Simulation summary

C on O's site near the interface of amorphous Al2O3 on β-Ga2O3(-201), 3.4 Å into the β-Ga2O3 from interface 1
functional: DFT (r2SCAN)
remark: one site in one model; a metastable level in HSE06; the same calculation in HSE06 missed its lab check
ε(+1/0) − E_VBM(β-Ga2O3): 2.21 eV
ε(0/-1) − E_VBM(β-Ga2O3): 1.93 eV